Relaxed structures from a DFT study of SiH3SiH2SiH2 adsorbed on Co/Si-terminated CoSi(100) precovered with 3.4 CH2CHCH2 per nm²

They can include metastable forms and reference structures, such as a clean host or a free molecule. Learned potentials proposed many of the starting structures, and made any amorphous part.

A slab (C12Co48H27Si51), relaxed in rev-vdW-DF2 with the first 48 atoms held:
138
Lattice="12.4992 0 0 -3.1248 9.3744 0 0 0 25" pbc="T T F"
Co 0 2.219 6
Co 6.25 2.219 6
Co 3.125 5.344 6
Co 9.374 5.344 6
Co 0 8.469 6
Co 6.25 8.469 6
Si 0.983 0 6.055
Si 7.232 0 6.055
Si 4.107 3.125 6.055
Si 10.357 3.125 6.055
Si 0.983 6.25 6.055
Si 7.232 6.25 6.055
Si 4.687 0.58 6.874
Si 10.937 0.58 6.874
Co 2.468 1.562 6.929
Co 8.718 1.562 6.929
Si 1.562 3.704 6.874
Si 7.812 3.704 6.874
Co -0.657 4.687 6.929
Co 5.593 4.687 6.929
Si -1.562 6.829 6.874
Si 4.687 6.829 6.874
Co 2.468 7.812 6.929
Co 8.718 7.812 6.929
Co 4.687 2.468 8.21
Co 10.937 2.468 8.21
Co 1.562 5.593 8.21
Co 7.812 5.593 8.21
Co -1.562 8.718 8.21
Co 4.687 8.718 8.21
Si 0.58 1.562 8.264
Si 6.829 1.562 8.264
Si 3.704 4.687 8.264
Si 9.954 4.687 8.264
Si 0.58 7.812 8.264
Si 6.829 7.812 8.264
Co 5.344 0 9.139
Co 11.594 0 9.139
Si 3.125 0.983 9.084
Si 9.374 0.983 9.084
Co 2.219 3.125 9.139
Co 8.469 3.125 9.139
Si 0 4.107 9.084
Si 6.25 4.107 9.084
Co -0.906 6.25 9.139
Co 5.344 6.25 9.139
Si 3.125 7.232 9.084
Si 9.374 7.232 9.084
Co 0.026 2.249 10.413
Co 6.264 2.239 10.41
Co 3.14 5.356 10.415
Co 9.391 5.351 10.414
Co 0.023 8.482 10.413
Co 6.253 8.459 10.404
Si 0.993 0.015 10.473
Si 4.111 3.125 10.504
Si 10.36 3.141 10.484
Si 0.976 6.246 10.502
Si 7.231 6.229 10.504
Si 4.098 9.356 10.489
Si 4.712 0.553 11.312
Si 10.939 0.563 11.277
Co 8.722 1.514 11.284
Si 1.583 3.692 11.317
Si 7.844 3.657 11.321
Si -1.559 6.818 11.307
Si 4.709 6.79 11.309
Co 8.693 7.828 11.315
Co 2.485 1.542 11.37
Co 5.617 4.638 11.403
Co -0.676 4.675 11.411
Co 2.477 7.767 11.386
Co 10.984 2.422 12.536
Co -1.526 8.722 12.539
Co 4.736 2.437 12.578
Co 7.854 5.543 12.602
Co 1.572 5.569 12.576
Co 4.724 8.684 12.575
Si 0.607 1.55 12.801
Si 3.723 4.649 12.849
Si 0.581 7.77 12.85
Si 6.857 1.527 12.854
Si 9.958 4.621 12.868
Si 6.863 7.761 12.857
Si 9.462 0.857 13.441
Co 5.414 6.145 13.448
Si 9.399 7.196 13.409
Co 2.28 9.267 13.447
Co 8.582 2.899 13.462
Co 2.243 3.05 13.476
Co -1.012 6.244 13.527
Co 8.5 9.303 13.545
Si 3.278 0.866 13.582
Si 0.115 4.014 13.602
Si 3.256 7.07 13.595
Si 6.467 3.922 13.67
H 12.071 0.857 14.637
C 5.871 0.288 15.414
C 2.665 0.913 15.4
C 1.916 2.202 15.377
C -0.571 4.063 15.405
C -1.422 5.292 15.361
C 5.225 5.46 15.438
C 5.849 6.712 15.379
C 2.675 7.156 15.431
C 1.995 8.48 15.388
C 2.616 3.412 15.471
C 6.035 4.222 15.523
H 10.002 5.159 15.514
H 2.023 0.056 15.631
H 6.947 0.215 15.579
H 0.857 2.168 15.635
H 11.349 3.159 15.641
C -0.879 6.571 15.559
H 6.923 6.742 15.554
H 5.312 7.619 15.646
H 5.426 1.225 15.748
Si 8.732 2.429 15.719
H 3.684 3.357 15.67
H 4.173 5.389 15.698
H 1.991 6.329 15.657
H 0.943 8.508 15.659
H 2.125 4.316 15.829
Si 8.499 8.914 15.847
H 0.164 6.648 15.864
H -1.522 7.378 15.911
H 5.534 3.38 16.019
H 6.989 4.41 16.04
H 3.484 0.955 16.132
H 0.226 4.163 16.158
H 3.487 7.156 16.17
H 8.564 7.456 16.249
H 7.428 2.193 16.415
H 9.275 3.604 16.492
H 0.323 0.057 16.592
Si 9.821 0.646 16.89
H 5.634 9.024 17.256
H 10.316 1.214 18.191

A slab (C12Co48H27Si51), relaxed in rev-vdW-DF2 with the first 48 atoms held:
138
Lattice="12.4992 0 0 -3.1248 9.3744 0 0 0 25" pbc="T T F"
Co 0 2.219 6
Co 6.25 2.219 6
Co 3.125 5.344 6
Co 9.374 5.344 6
Co 0 8.469 6
Co 6.25 8.469 6
Si 0.983 0 6.055
Si 7.232 0 6.055
Si 4.107 3.125 6.055
Si 10.357 3.125 6.055
Si 0.983 6.25 6.055
Si 7.232 6.25 6.055
Si 4.687 0.58 6.874
Si 10.937 0.58 6.874
Co 2.468 1.562 6.929
Co 8.718 1.562 6.929
Si 1.562 3.704 6.874
Si 7.812 3.704 6.874
Co -0.657 4.687 6.929
Co 5.593 4.687 6.929
Si -1.562 6.829 6.874
Si 4.687 6.829 6.874
Co 2.468 7.812 6.929
Co 8.718 7.812 6.929
Co 4.687 2.468 8.21
Co 10.937 2.468 8.21
Co 1.562 5.593 8.21
Co 7.812 5.593 8.21
Co -1.562 8.718 8.21
Co 4.687 8.718 8.21
Si 0.58 1.562 8.264
Si 6.829 1.562 8.264
Si 3.704 4.687 8.264
Si 9.954 4.687 8.264
Si 0.58 7.812 8.264
Si 6.829 7.812 8.264
Co 5.344 0 9.139
Co 11.594 0 9.139
Si 3.125 0.983 9.084
Si 9.374 0.983 9.084
Co 2.219 3.125 9.139
Co 8.469 3.125 9.139
Si 0 4.107 9.084
Si 6.25 4.107 9.084
Co -0.906 6.25 9.139
Co 5.344 6.25 9.139
Si 3.125 7.232 9.084
Si 9.374 7.232 9.084
Co 0.026 2.242 10.411
Co 6.262 2.24 10.412
Co 9.39 5.347 10.414
Co 3.139 5.357 10.417
Co 0.026 8.482 10.414
Co 6.253 8.462 10.405
Si 0.993 0.013 10.469
Si 4.108 3.128 10.506
Si 10.363 3.136 10.478
Si 0.979 6.248 10.5
Si 7.229 6.231 10.505
Si 4.098 9.36 10.489
Si 4.711 0.559 11.311
Si 10.942 0.557 11.285
Co 8.722 1.519 11.288
Si 1.576 3.697 11.318
Si 7.84 3.661 11.318
Si -1.561 6.812 11.299
Si 4.706 6.797 11.307
Co 8.69 7.823 11.318
Co 2.478 1.545 11.373
Co 5.613 4.642 11.407
Co -0.671 4.674 11.39
Co 2.479 7.775 11.386
Co 10.978 2.422 12.535
Co -1.534 8.709 12.53
Co 4.728 2.44 12.581
Co 7.858 5.548 12.601
Co 1.562 5.579 12.583
Co 4.724 8.694 12.578
Si 0.598 1.544 12.795
Si 9.959 4.62 12.828
Si 0.576 7.775 12.825
Si 6.853 1.528 12.852
Si 3.713 4.655 12.855
Si 6.864 7.766 12.867
Si 9.466 0.864 13.444
Co 5.412 6.154 13.443
Si 9.418 7.179 13.424
Co 8.574 2.91 13.463
Co 2.221 3.06 13.481
Co -0.998 6.243 13.547
Co 2.267 9.279 13.453
Si 3.261 0.867 13.576
Si 0.085 4.006 13.608
Si 3.255 7.082 13.596
Co 8.508 9.283 13.561
Si 6.459 3.928 13.667
H 12.226 0.768 14.646
C 5.802 0.325 15.425
C 2.64 0.892 15.39
C 1.888 2.175 15.359
C -0.532 4.154 15.435
C 5.204 5.486 15.425
C 5.885 6.71 15.367
C 2.737 7.206 15.448
C 1.979 8.484 15.396
C 2.552 3.404 15.485
H 10.957 3.739 15.513
C 5.98 4.227 15.509
C -0.553 5.645 15.47
C -1.722 6.421 15.521
H 6.961 6.686 15.53
H 1.991 0.035 15.608
H 6.877 0.291 15.608
H 0.822 2.121 15.585
H 5.404 7.646 15.645
H 0.918 8.449 15.644
H 5.322 1.249 15.744
Si 8.669 2.571 15.728
H 3.617 3.384 15.707
H 4.157 5.449 15.708
H 9.827 5.915 15.728
H 0.383 6.136 15.739
H 2.023 4.284 15.85
H 2.141 6.348 15.774
H -1.657 7.443 15.898
Si 8.423 9.063 15.913
H 5.449 3.39 15.978
H 3.445 0.926 16.137
H 6.915 4.393 16.063
H 3.599 7.306 16.121
H 0.092 3.719 16.227
H 7.364 2.277 16.4
H 9.113 3.824 16.45
H 8.378 7.634 16.37
H 0.266 0.157 16.667
Si 9.786 0.855 16.925
H 5.598 9.214 17.245
H 10.262 1.386 18.249

A slab (C12Co48H27Si51), relaxed in rev-vdW-DF2 with the first 48 atoms held:
138
Lattice="12.4992 0 0 -3.1248 9.3744 0 0 0 25" pbc="T T F"
Co 0 2.219 6
Co 6.25 2.219 6
Co 3.125 5.344 6
Co 9.374 5.344 6
Co 0 8.469 6
Co 6.25 8.469 6
Si 0.983 0 6.055
Si 7.232 0 6.055
Si 4.107 3.125 6.055
Si 10.357 3.125 6.055
Si 0.983 6.25 6.055
Si 7.232 6.25 6.055
Si 4.687 0.58 6.874
Si 10.937 0.58 6.874
Co 2.468 1.562 6.929
Co 8.718 1.562 6.929
Si 1.562 3.704 6.874
Si 7.812 3.704 6.874
Co -0.657 4.687 6.929
Co 5.593 4.687 6.929
Si -1.562 6.829 6.874
Si 4.687 6.829 6.874
Co 2.468 7.812 6.929
Co 8.718 7.812 6.929
Co 4.687 2.468 8.21
Co 10.937 2.468 8.21
Co 1.562 5.593 8.21
Co 7.812 5.593 8.21
Co -1.562 8.718 8.21
Co 4.687 8.718 8.21
Si 0.58 1.562 8.264
Si 6.829 1.562 8.264
Si 3.704 4.687 8.264
Si 9.954 4.687 8.264
Si 0.58 7.812 8.264
Si 6.829 7.812 8.264
Co 5.344 0 9.139
Co 11.594 0 9.139
Si 3.125 0.983 9.084
Si 9.374 0.983 9.084
Co 2.219 3.125 9.139
Co 8.469 3.125 9.139
Si 0 4.107 9.084
Si 6.25 4.107 9.084
Co -0.906 6.25 9.139
Co 5.344 6.25 9.139
Si 3.125 7.232 9.084
Si 9.374 7.232 9.084
Co 0.005 2.225 10.411
Co 6.264 2.224 10.418
Co 3.144 5.341 10.418
Co 9.373 5.355 10.416
Co 0.02 8.467 10.405
Co 6.274 8.495 10.422
Si 7.239 0.02 10.478
Si 4.111 3.112 10.498
Si 10.35 3.126 10.512
Si 0.987 6.24 10.472
Si 7.229 6.249 10.514
Si -2.137 9.373 10.468
Si 4.699 0.511 11.331
Si 10.947 0.582 11.333
Co 2.477 1.515 11.326
Si 1.56 3.678 11.3
Si 7.788 3.701 11.319
Si -1.541 6.798 11.306
Si 4.725 6.807 11.285
Co 2.486 7.786 11.304
Co 8.715 7.827 11.343
Co 8.712 1.567 11.376
Co -0.661 4.676 11.361
Co 5.603 4.652 11.385
Co -1.5 8.69 12.544
Co 4.686 2.357 12.572
Co 10.967 2.438 12.623
Co 1.599 5.586 12.555
Co 4.735 8.724 12.555
Co 7.852 5.597 12.652
Si 0.597 1.519 12.753
Si 3.732 4.624 12.842
Si 9.996 4.617 12.842
Si 0.588 7.77 12.804
Si 6.852 7.894 12.797
Si 6.818 1.505 12.854
Co 2.243 3.005 13.389
Si 3.256 7.112 13.395
Si 9.474 7.182 13.44
Co 8.431 3.105 13.492
Co 5.399 6.193 13.473
Si 0.144 4.027 13.615
Co -0.892 6.114 13.561
Co 2.284 9.152 13.555
Co 8.584 9.285 13.577
Si 3.182 0.876 13.66
Si 9.365 0.949 13.664
Si 6.15 3.892 13.736
H 8.267 2.592 14.884
Si 7.127 6.119 14.911
H -0.384 6.497 14.955
H 5.341 6.454 14.994
H 2.128 2.881 15.068
C 1.16 3.519 15.268
C 11.102 0.788 15.447
H 11.344 1.854 15.386
H 4.684 2.833 15.39
Si 8.616 4.359 15.398
C 4.868 0.167 15.497
C 3.377 0.392 15.531
C 9.626 0.53 15.533
H 2.241 5.387 15.532
C 2.343 8.261 15.477
C 5.563 3.456 15.611
Si -1.794 5.522 15.589
H 1.695 7.392 15.635
C 9.037 9.275 15.641
H -0.298 8.834 15.738
H 6.251 8.858 15.747
H 0.671 0.306 15.753
H 5.489 0.995 15.836
H 0.564 2.8 15.849
H 7.367 7.234 15.87
H 3.358 8.165 15.879
H 6.349 2.818 16.045
C 1.627 4.667 16.082
H 8.881 8.301 16.098
H 9.116 1.199 16.244
H 3.077 1.163 16.259
H 4.224 5.038 16.304
H -1.078 4.467 16.378
C 5.152 4.521 16.558
H -2.063 6.607 16.606
H 8.472 3.721 16.769
C 1.369 4.874 17.378
C 5.777 4.876 17.691
H 1.755 5.754 17.897
H 0.766 4.178 17.965
H 6.702 4.395 18.017
H 5.371 5.661 18.332

A slab (C12Co48H27Si51), relaxed in rev-vdW-DF2 with the first 48 atoms held:
138
Lattice="12.4992 0 0 -3.1248 9.3744 0 0 0 25" pbc="T T F"
Co 0 2.219 6
Co 6.25 2.219 6
Co 3.125 5.344 6
Co 9.374 5.344 6
Co 0 8.469 6
Co 6.25 8.469 6
Si 0.983 0 6.055
Si 7.232 0 6.055
Si 4.107 3.125 6.055
Si 10.357 3.125 6.055
Si 0.983 6.25 6.055
Si 7.232 6.25 6.055
Si 4.687 0.58 6.874
Si 10.937 0.58 6.874
Co 2.468 1.562 6.929
Co 8.718 1.562 6.929
Si 1.562 3.704 6.874
Si 7.812 3.704 6.874
Co -0.657 4.687 6.929
Co 5.593 4.687 6.929
Si -1.562 6.829 6.874
Si 4.687 6.829 6.874
Co 2.468 7.812 6.929
Co 8.718 7.812 6.929
Co 4.687 2.468 8.21
Co 10.937 2.468 8.21
Co 1.562 5.593 8.21
Co 7.812 5.593 8.21
Co -1.562 8.718 8.21
Co 4.687 8.718 8.21
Si 0.58 1.562 8.264
Si 6.829 1.562 8.264
Si 3.704 4.687 8.264
Si 9.954 4.687 8.264
Si 0.58 7.812 8.264
Si 6.829 7.812 8.264
Co 5.344 0 9.139
Co 11.594 0 9.139
Si 3.125 0.983 9.084
Si 9.374 0.983 9.084
Co 2.219 3.125 9.139
Co 8.469 3.125 9.139
Si 0 4.107 9.084
Si 6.25 4.107 9.084
Co -0.906 6.25 9.139
Co 5.344 6.25 9.139
Si 3.125 7.232 9.084
Si 9.374 7.232 9.084
Co 0.027 2.241 10.411
Co 6.262 2.24 10.412
Co 9.39 5.347 10.414
Co 3.139 5.356 10.417
Co 0.026 8.481 10.414
Co 6.253 8.462 10.405
Si 0.993 0.012 10.469
Si 4.108 3.128 10.506
Si 10.364 3.135 10.478
Si 0.98 6.247 10.501
Si 7.229 6.231 10.505
Si 4.099 9.359 10.489
Si 4.712 0.557 11.311
Si 10.943 0.556 11.285
Co 8.723 1.517 11.288
Si 1.577 3.695 11.319
Si 7.841 3.66 11.318
Si -1.56 6.81 11.299
Si 4.707 6.795 11.308
Co 8.691 7.822 11.319
Co 2.48 1.543 11.373
Co 5.614 4.641 11.407
Co -0.67 4.673 11.391
Co 2.48 7.774 11.386
Co 10.979 2.42 12.535
Co -1.533 8.708 12.53
Co 4.73 2.438 12.58
Co 7.859 5.547 12.601
Co 1.563 5.578 12.583
Co 4.725 8.692 12.578
Si 0.599 1.542 12.794
Si 9.961 4.618 12.829
Si 0.578 7.772 12.826
Si 6.855 1.526 12.853
Si 3.714 4.653 12.856
Si 6.864 7.764 12.867
Si 9.466 0.862 13.443
Co 5.414 6.152 13.444
Si 9.419 7.178 13.424
Co 8.576 2.909 13.463
Co 2.224 3.057 13.481
Co -0.997 6.24 13.547
Co 2.268 9.277 13.453
Si 3.263 0.864 13.576
Si 0.089 4.005 13.609
Si 3.257 7.08 13.597
Co 8.509 9.282 13.561
Si 6.461 3.926 13.667
H 12.216 0.774 14.645
C 5.803 0.322 15.426
C 2.64 0.883 15.389
C 1.893 2.17 15.359
C -0.522 4.154 15.438
C 5.207 5.483 15.426
C 5.887 6.707 15.368
C 2.74 7.203 15.448
C 1.981 8.481 15.396
C 2.563 3.396 15.484
H 10.969 3.732 15.52
C 5.984 4.224 15.508
C -0.551 5.645 15.471
C -1.723 6.415 15.522
H 6.964 6.684 15.531
H 1.987 0.029 15.602
H 6.878 0.289 15.609
H 0.827 2.12 15.586
H 5.406 7.643 15.646
H 0.92 8.444 15.643
H 5.321 1.245 15.745
Si 8.672 2.569 15.728
H 3.628 3.37 15.704
H 4.159 5.445 15.709
H 9.828 5.906 15.727
H 0.383 6.14 15.739
H 2.143 6.345 15.775
H 2.038 4.277 15.851
H -1.662 7.437 15.899
Si 8.425 9.059 15.911
H 5.457 3.386 15.98
H 3.443 0.912 16.138
H 6.921 4.393 16.061
H 3.602 7.301 16.12
H 0.108 3.723 16.227
H 7.367 2.275 16.4
H 9.117 3.822 16.45
H 8.379 7.63 16.369
H 0.268 0.154 16.664
Si 9.789 0.852 16.925
H 5.598 9.214 17.249
H 10.267 1.387 18.245

A slab (C12Co48H27Si51), relaxed in rev-vdW-DF2 with the first 48 atoms held:
138
Lattice="12.4992 0 0 -3.1248 9.3744 0 0 0 25" pbc="T T F"
Co 0 2.219 6
Co 6.25 2.219 6
Co 3.125 5.344 6
Co 9.374 5.344 6
Co 0 8.469 6
Co 6.25 8.469 6
Si 0.983 0 6.055
Si 7.232 0 6.055
Si 4.107 3.125 6.055
Si 10.357 3.125 6.055
Si 0.983 6.25 6.055
Si 7.232 6.25 6.055
Si 4.687 0.58 6.874
Si 10.937 0.58 6.874
Co 2.468 1.562 6.929
Co 8.718 1.562 6.929
Si 1.562 3.704 6.874
Si 7.812 3.704 6.874
Co -0.657 4.687 6.929
Co 5.593 4.687 6.929
Si -1.562 6.829 6.874
Si 4.687 6.829 6.874
Co 2.468 7.812 6.929
Co 8.718 7.812 6.929
Co 4.687 2.468 8.21
Co 10.937 2.468 8.21
Co 1.562 5.593 8.21
Co 7.812 5.593 8.21
Co -1.562 8.718 8.21
Co 4.687 8.718 8.21
Si 0.58 1.562 8.264
Si 6.829 1.562 8.264
Si 3.704 4.687 8.264
Si 9.954 4.687 8.264
Si 0.58 7.812 8.264
Si 6.829 7.812 8.264
Co 5.344 0 9.139
Co 11.594 0 9.139
Si 3.125 0.983 9.084
Si 9.374 0.983 9.084
Co 2.219 3.125 9.139
Co 8.469 3.125 9.139
Si 0 4.107 9.084
Si 6.25 4.107 9.084
Co -0.906 6.25 9.139
Co 5.344 6.25 9.139
Si 3.125 7.232 9.084
Si 9.374 7.232 9.084
Co -0.013 2.207 10.428
Co 6.286 2.217 10.441
Co 9.375 5.344 10.422
Co 3.142 5.354 10.401
Co 0.017 8.479 10.41
Co 6.268 8.491 10.424
Si 7.243 0.026 10.497
Si 4.123 3.115 10.481
Si 10.339 3.105 10.537
Si 0.976 6.272 10.456
Si 7.241 6.268 10.498
Si -2.138 9.343 10.486
Si 1.574 3.698 11.243
Si 4.706 0.543 11.347
Si 10.947 0.564 11.311
Co 2.499 1.54 11.315
Si 7.843 3.709 11.306
Co -0.686 4.674 11.327
Co 5.566 4.714 11.328
Si -1.58 6.788 11.322
Si 4.703 6.816 11.284
Co 2.465 7.815 11.314
Co 8.722 7.798 11.365
Co 8.741 1.547 11.461
Co 1.607 5.595 12.514
Co 4.688 2.419 12.602
Co 7.831 5.622 12.6
Co -1.525 8.641 12.582
Co 4.717 8.635 12.565
Si 0.668 1.455 12.693
Co 10.97 2.399 12.764
Si 3.717 4.645 12.807
Si 0.594 7.795 12.814
Si 6.8 1.47 12.878
Si 9.935 4.712 12.907
Si 6.852 7.742 12.884
Si 6.315 3.993 13.338
Co 2.209 3.061 13.398
Si 0.068 4.024 13.355
Si 3.179 7.104 13.391
Co 8.385 3.111 13.514
Co -0.814 6.13 13.521
Co 8.533 9.301 13.473
Si 9.418 0.798 13.62
Si 3.123 0.942 13.606
Co 2.271 9.138 13.62
Co 5.31 6.09 13.77
Si 9.49 7.176 13.793
H 2.686 3.401 14.809
Si 11.716 1.646 14.92
H -0.796 6.732 14.916
H 8.62 9.299 15.035
H 7.851 0.166 15.393
C 8.651 0.902 15.391
C 8.046 2.27 15.413
Si 1.097 2.942 15.378
C 1.147 8.891 15.45
C 3.144 0.493 15.462
C 8.752 3.475 15.519
C 4.526 5.083 15.507
Si -0.054 5.205 15.493
C 5.685 7.19 15.545
H 4.545 3.993 15.58
H 0.905 7.833 15.557
H 6.578 7.804 15.648
H 6.979 2.324 15.659
H 9.822 3.489 15.716
H 3.559 5.536 15.746
C 5.72 5.802 15.744
C 9.196 6.821 15.713
H 4.75 7.708 15.741
C 2.459 9.3 15.688
H 2.19 0.075 15.808
H 9.59 5.804 15.83
H 8.22 4.351 15.88
H 8.117 6.797 15.89
H 5.755 0.956 16.005
H 6.654 5.279 15.951
H 3.401 1.378 16.065
H 10.872 1.829 16.14
H 1.191 5.832 16.06
H 3.163 8.568 16.085
H 9.331 0.687 16.228
H -1.013 4.992 16.629
C 9.861 7.717 16.681
H 1.632 2.923 16.791
H -1.547 7.627 16.753
C 9.252 8.617 17.469
H 8.165 8.733 17.473
H -2.683 9.248 18.158

A slab (C12Co48H20Si48), relaxed in rev-vdW-DF2 with the first 48 atoms held:
128
Lattice="12.4992 0 0 -3.1248 9.3744 0 0 0 25" pbc="T T F"
Co 0 2.219 6
Co 6.25 2.219 6
Co 3.125 5.344 6
Co 9.374 5.344 6
Co 0 8.469 6
Co 6.25 8.469 6
Si 0.983 0 6.055
Si 7.232 0 6.055
Si 4.107 3.125 6.055
Si 10.357 3.125 6.055
Si 0.983 6.25 6.055
Si 7.232 6.25 6.055
Si 4.687 0.58 6.874
Si 10.937 0.58 6.874
Co 2.468 1.562 6.929
Co 8.718 1.562 6.929
Si 1.562 3.704 6.874
Si 7.812 3.704 6.874
Co -0.657 4.687 6.929
Co 5.593 4.687 6.929
Si -1.562 6.829 6.874
Si 4.687 6.829 6.874
Co 2.468 7.812 6.929
Co 8.718 7.812 6.929
Co 4.687 2.468 8.21
Co 10.937 2.468 8.21
Co 1.562 5.593 8.21
Co 7.812 5.593 8.21
Co -1.562 8.718 8.21
Co 4.687 8.718 8.21
Si 0.58 1.562 8.264
Si 6.829 1.562 8.264
Si 3.704 4.687 8.264
Si 9.954 4.687 8.264
Si 0.58 7.812 8.264
Si 6.829 7.812 8.264
Co 5.344 0 9.139
Co 11.594 0 9.139
Si 3.125 0.983 9.084
Si 9.374 0.983 9.084
Co 2.219 3.125 9.139
Co 8.469 3.125 9.139
Si 0 4.107 9.084
Si 6.25 4.107 9.084
Co -0.906 6.25 9.139
Co 5.344 6.25 9.139
Si 3.125 7.232 9.084
Si 9.374 7.232 9.084
Co 0.008 2.209 10.412
Co 6.274 2.229 10.432
Co 9.386 5.34 10.414
Co 3.138 5.354 10.42
Co 0.025 8.481 10.409
Co 6.267 8.485 10.426
Si 7.239 0.024 10.496
Si 4.111 3.116 10.499
Si 10.349 3.111 10.499
Si 0.98 6.258 10.49
Si 7.239 6.262 10.483
Si -2.142 9.365 10.496
Si 10.951 0.561 11.297
Co 2.482 1.523 11.324
Si 1.562 3.696 11.272
Si 7.847 3.698 11.304
Co -0.637 4.642 11.291
Co 5.573 4.713 11.344
Si -1.562 6.802 11.29
Si 4.708 6.822 11.299
Co 2.464 7.823 11.324
Co 8.744 7.767 11.331
Si 4.704 0.56 11.351
Co 8.718 1.54 11.42
Co 4.709 2.44 12.611
Co 10.96 2.463 12.593
Co 1.628 5.621 12.596
Co 7.834 5.615 12.57
Co -1.507 8.688 12.571
Co 4.732 8.665 12.578
Si 0.602 1.55 12.843
Si 3.745 4.65 12.836
Si 9.959 4.711 12.843
Si 6.851 1.494 12.887
Si 0.606 7.834 12.851
Si 6.841 7.754 12.86
Co 2.188 3.112 13.332
Co -0.849 6.167 13.339
Co 8.513 9.295 13.329
Si 0.088 4.045 13.431
Si 6.352 3.984 13.369
Si 3.196 7.155 13.405
Co 8.47 3.118 13.498
Si 9.522 0.858 13.607
Si 3.128 0.965 13.59
Si 9.516 7.167 13.646
Co 2.298 9.211 13.599
Co 5.353 6.092 13.756
C 9.072 3.638 15.429
C 3.218 0.66 15.492
C 9.149 1.106 15.494
C 8.415 2.405 15.488
H 10.161 3.676 15.526
H 4.19 4.169 15.539
C 4.387 5.244 15.487
C 5.925 7.099 15.522
C 1.277 9.113 15.497
H 0.306 0.043 15.599
C 5.71 0.225 15.604
C 9.498 7.21 15.603
H 8.551 4.542 15.741
C 5.701 5.723 15.721
H 6.914 7.534 15.651
H 5.095 7.784 15.693
H 1.079 8.055 15.69
H 5.836 1.291 15.8
H 7.372 2.395 15.812
H 3.53 5.868 15.757
H -1.967 6.886 15.846
H 2.313 0.2 15.902
H 8.572 0.294 15.945
H 10.119 1.176 16.008
H 3.425 1.6 16.027
H 6.521 5.037 15.95
H 3.379 8.956 15.985
H 8.826 6.468 16.061
C 9.247 8.575 16.159
C 8.565 8.843 17.281
H 11.556 0.49 17.638
H 8.125 8.047 17.888
